Computed values

1. HfN2Nb (P-6m2): DFT (LDA) formation enthalpy -1.79 eV/atom
2. AuNiSn2 (P-6m2): MACE-MPA-0 (machine-learned potential) volume per atom 20.5 Å3/atom
3. BiBr4Li, two-dimensional crystal: GLLB-SC (remark: doubtful) hole effective mass mh* harmonically averaged over directions 1.077 m₀
4. WMoS2Se2 (Cm): rVV10 hole effective mass mh* harmonically averaged over directions 0.764 m₀
5. CdSiO3 (C2/m): DFT-PBEsol formation enthalpy -1.94 eV/atom; vs experiment: CdSiO3 (monoclinic, P21/c): formation enthalpy = -1189 kJ/mol (298 K)
6. AsGa3Sb2 (Imm2), ε_[100] = -2.4%, uniaxial: DFT-PBE strain energy per atom 4.323 meV/atom, uniaxial normal stress (compression negative) -2.107 GPa
7. AlV (P4/mmm): DFT (LDA) volume per atom 13.5 Å3/atom
8. Hf2O8SiZr (Pmm2): DFT-r2SCAN calculated smallest valence-to-conduction band gap at the same k-point 2.442 eV
9. Ga2Te5 (I4/m): DFT-PBEsol elastic constant C33 65.97 GPa, elastic constant C44 17.79 GPa, ν (Hill average) 0.160, polycrystalline longitudinal elastic wave velocity vl 2.835 km/s, S-wave velocity of the polycrystalline material 1.803 km/s, Debye temperature from elastic wave velocities 189.6 K
10. CsCl-type AuCs, under an applied pressure of 2 GPa: GLLB-SC calculated bandgap energy 2.63 eV; vs experiment: AuCs (CsCl type, Pm-3m) at ambient pressure: optical gap = 2.6 eV (298 K)
11. TiTaW2Co12 (Amm2), +1.5% biaxial strain in the (001) plane: DFT-PBEsol (remark: doubtful) strain energy per atom 8.770 meV/atom
12. Cu2CdHfO4 (P-3m1): DFT-PBE mean density of states in a window of roughly ±0.2 eV centred on EF 0.441 states/eV per atom, spin polarisation of the electronic states near the Fermi level 9.37 %, max. atomic spin moment ms 0.093 Bohr magnetons
13. CoRuSi2 (P4/mmm): DFT-r2SCAN (remark: doubtful: it includes the strain energy of another functional's geometry) formation enthalpy -0.44 eV/atom
14. Ge2HfN8Si3 (C2), (001) biaxial strain, ε = -1%: DFT-r2SCAN volume per atom 10.7 Å3/atom
15. CrN5Nb4 (C2/m): DFT-r2SCAN (remark: doubtful: it includes the strain energy of another functional's geometry) formation enthalpy -1.04 eV/atom
16. AlO3Sc (R3c): DFT (LDA) lowest optical-branch frequency at the BZ center (negative for an imaginary mode) 244.8 cm⁻¹
17. GeSiN2 (P3m1): MACE-MPA-0+D3(BJ) (machine-learned potential) lowest optical-branch frequency at the BZ center (negative for an imaginary mode) 126.3 cm⁻¹
18. K4PtNi (R-3m), +2% uniaxial strain along [1-100], other dimensions held: DFT-PBEsol strain energy per atom 0.904 meV/atom, uniaxial normal stress (compression negative) 0.381 GPa
19. B4W (Immm), (001) biaxial strain, ε = -0.75%: MACE-MPA-0 (machine-learned potential) lowest optical-branch frequency at the BZ center (negative for an imaginary mode) 239.1 cm⁻¹
20. SnSi5Ge6 (Pm): DFT-PBE volume per atom 23.1 Å3/atom
21. Cd2ClP (P3m1): DFT-PBEsol volume per atom 27.1 Å3/atom
22. rock-salt InP (Fm-3m): rSCAN bulk modulus K 85 GPa; vs experiment: bulk modulus = 130 GPa (NaCl, high-pressure phase, extrapolated to zero pressure, ADXD)
23. Ba3Ru2O7 (I4/mmm): DFT-r2SCAN mean density of states in a window of roughly ±0.4 eV centred on EF 0.259 states/eV per atom, spin polarisation of the electronic states near the Fermi level -60.86 %, max. atomic spin moment ms 1.555 Bohr magnetons
24. CZr (P6_3mc), (0001) biaxial strain, ε = -1%: DFT-PBEsol electron effective mass m* 0.34 m₀
25. NbO8TiV2 (Cmm2), shear strain of +4.5% between the [001] and [100] directions: DFT-PBE net magnetization 0.25 Bohr magnetons per atom
26. Ge9Si (I-4m2): DFT (LDA) Debye temperature from elastic wave velocities 377.5 K
27. cubic Cs3Sb, ε_[110] = +2.4%, uniaxial: DFT-PBEsol (remark: without LO-TO splitting) maximum zone-center phonon frequency (no LO-TO splitting) 75 cm⁻¹
28. AlGaN3Sc (I4mm): DFT-PBEsol formation enthalpy -1.16 eV/atom
29. In3AlSb4 (R3m), +4.5% biaxial strain in the (0001) plane: PET-OMat-S (machine-learned potential) volume per atom 37.2 Å3/atom
30. cubic Li2S: DFT-PBE isotropic shear modulus μ (Hill approximation) 33.17 GPa, aggregate Young's modulus Y (VRH) 78.35 GPa, elastic constant C11 84.35 GPa, elastic constant C12 19.20 GPa, elastic constant C44 33.58 GPa
31. C3GePb4 (Amm2), ε_[001] = +2%, uniaxial: DFT-PBEsol a-axis lattice constant 3.814 Å, length of lattice vector b 7.900 Å, unit-cell edge length c 11.53 Å, crystallographic density Dx 8.965 g/cm^3, mean nearest-neighbour distance 2.358 Å, shortest Ge–neighbor distance in the first coordination shell 2.604 Å
32. Al5Ta3 (P4/mmm): PET-OMAD-S (machine-learned potential) elastic constant C44 90.51 GPa, ν (Hill average) 0.272, polycrystalline longitudinal elastic wave velocity vl 5.199 km/s, S-wave velocity of the polycrystalline material 2.909 km/s, Debye temperature from elastic wave velocities 382.5 K